First-principles data

La₁₃Mg₂ (P1̄, No. 2) by DFT (r2SCAN) -> average Bader volume of La 36.4 Å³, average Bader volume of Mg 31.1 Å³
NdAuGe (P6₃mc, No. 186) by DFT (r2SCAN) -> average Bader volume of Nd 19.9 Å³, average Bader volume of Au 26.1 Å³, average Bader volume of Ge 22.1 Å³
Pd₃Cu₃B (Fd3̄m, No. 227) by DFT (r2SCAN) -> average Bader volume of Pd 15.5 Å³, average Bader volume of Cu 11.0 Å³, average Bader volume of B 6.6 Å³
In3GaTe4 (I-42m) by r2SCAN+rVV10 -> average Bader volume of In 25.6 Å³, average Bader volume of Ga 17.0 Å³, average Bader volume of Te 38.5 Å³
WMo3Te2Se6 (P-6m2) by r2SCAN+rVV10 -> average Bader volume of W 14.6 Å³, average Bader volume of Mo 14.5 Å³, average Bader volume of Te 27.9 Å³, average Bader volume of Se 24.6 Å³
Ca₃ZnGe₃ (C2/m, No. 12) by DFT (r2SCAN) -> average Bader volume of Ca 14.9 Å³, average Bader volume of Zn 19.2 Å³, average Bader volume of Ge 32.0 Å³
MgScTa2N4 (P2/m) by DFT (r2SCAN) -> average Bader volume of Mg 4.5 Å³, average Bader volume of Sc 8.5 Å³, average Bader volume of Ta 10.8 Å³, average Bader volume of N 12.5 Å³
Cs₂Li₂PuS₄ (C2/m, No. 12) by r2SCAN+rVV10 -> average Bader volume of Cs 36.0 Å³, average Bader volume of Li 3.5 Å³, average Bader volume of Pu 19.0 Å³, average Bader volume of S 33.3 Å³
Zr₃Ga₃Al (C2/m, No. 12) by DFT (r2SCAN) -> average Bader volume of Zr 16.5 Å³, average Bader volume of Ga 22.6 Å³, average Bader volume of Al 12.6 Å³
TiNi₃Al₂ (P3̄m1, No. 164) by DFT (r2SCAN) -> average Bader volume of Ti 9.3 Å³, average Bader volume of Ni 17.0 Å³, average Bader volume of Al 6.6 Å³
Ca₄SiP (I4₁/amd, No. 141) by DFT (r2SCAN) -> average Bader volume of Ca 16.6 Å³, average Bader volume of Si 56.2 Å³, average Bader volume of P 47.5 Å³
Rb₂KGaSb₂ (Ibam, No. 72) by r2SCAN+rVV10 -> average Bader volume of Rb 34.0 Å³, average Bader volume of K 24.0 Å³, average Bader volume of Ga 20.5 Å³, average Bader volume of Sb 57.6 Å³
Rh₆IrPd (P4/mmm, No. 123) by DFT (r2SCAN) -> average Bader volume of Rh 13.7 Å³, average Bader volume of Ir 15.0 Å³, average Bader volume of Pd 14.1 Å³
Ca₅Ag₃ (I4/mcm, No. 140) by DFT (r2SCAN) -> average Bader volume of Ca 18.1 Å³, average Bader volume of Ag 47.8 Å³
NaI·2H2O (P-1) by r2SCAN+rVV10 -> average Bader volume of Na 8.9 Å³, average Bader volume of O 20.1 Å³, average Bader volume of H 2.7 Å³, average Bader volume of I 55.0 Å³
BaCa₂Zn₄ (Immm, No. 71) by DFT (r2SCAN) -> average Bader volume of Ba 28.8 Å³, average Bader volume of Ca 17.4 Å³, average Bader volume of Zn 31.8 Å³
Sr2PtZrO6 (Fm-3m) by DFT (r2SCAN) -> average Bader volume of Sr 16.6 Å³, average Bader volume of Pt 11.7 Å³, average Bader volume of Zr 9.5 Å³, average Bader volume of O 12.9 Å³
Zr₂Zn (I4/mcm, No. 140) by DFT (r2SCAN) -> average Bader volume of Zr 19.8 Å³, average Bader volume of Zn 19.9 Å³
BaRu(BO₃)₂ (R3̄c, No. 167) by DFT (r2SCAN) -> average Bader volume of Ba 24.1 Å³, average Bader volume of Ru 10.7 Å³, average Bader volume of B 1.7 Å³, average Bader volume of O 14.2 Å³
YO (Fddd, No. 70) by DFT (r2SCAN) -> average Bader volume of Y 24.6 Å³, average Bader volume of O 15.9 Å³
Ti₄V₂Zn₃C₃ (C2/c, No. 15) by DFT (r2SCAN) -> average Bader volume of Ti 9.9 Å³, average Bader volume of V 10.0 Å³, average Bader volume of Zn 19.8 Å³, average Bader volume of C 12.1 Å³
Ti₃Tc₂Ag (P4/mmm, No. 123) by DFT (r2SCAN) -> average Bader volume of Ti 10.2 Å³, average Bader volume of Tc 20.7 Å³, average Bader volume of Ag 21.9 Å³
Sc₄MgAg (P4/mmm, No. 123) by DFT (r2SCAN) -> average Bader volume of Sc 18.4 Å³, average Bader volume of Mg 27.7 Å³, average Bader volume of Ag 29.6 Å³
Ba2ZnIn2 (C2/m) by DFT (r2SCAN) -> average Bader volume of Ba 32.2 Å³, average Bader volume of Zn 26.3 Å³, average Bader volume of In 39.6 Å³
Mn₄NiPt₅ (Pmmm, No. 47) by DFT (r2SCAN) -> average Bader volume of Mn 10.1 Å³, average Bader volume of Ni 10.5 Å³, average Bader volume of Pt 18.5 Å³
YGeF₇ (P2₁, No. 4) by DFT (r2SCAN) -> average Bader volume of Y 11.8 Å³, average Bader volume of Ge 5.4 Å³, average Bader volume of F 14.2 Å³
Sc4Ti2Ga3N3 (C2/c) by DFT (r2SCAN) -> average Bader volume of Sc 10.5 Å³, average Bader volume of Ti 10.1 Å³, average Bader volume of Ga 24.6 Å³, average Bader volume of N 13.4 Å³
Y4Ir3Cu (P4/mmm) by DFT (r2SCAN) -> average Bader volume of Y 14.3 Å³, average Bader volume of Ir 27.8 Å³, average Bader volume of Cu 20.5 Å³
LaCrSi (Pnma, No. 62) by DFT (r2SCAN) -> average Bader volume of La 22.9 Å³, average Bader volume of Cr 16.4 Å³, average Bader volume of Si 26.6 Å³
Li₂Sb (P6̄2c, No. 190) by DFT (r2SCAN) -> average Bader volume of Li 4.0 Å³, average Bader volume of Sb 51.3 Å³
Mg₃Pd₄Au (Pmmm, No. 47) by DFT (r2SCAN) -> average Bader volume of Mg 5.6 Å³, average Bader volume of Pd 22.4 Å³, average Bader volume of Au 20.1 Å³
Cu₂NiTi₃(PO₄)₆ (P1, No. 1) by r2SCAN+U -> average Bader volume of Cu 10.5 Å³, average Bader volume of Ni 8.5 Å³, average Bader volume of Ti 6.8 Å³, average Bader volume of P 2.8 Å³, average Bader volume of O 15.0 Å³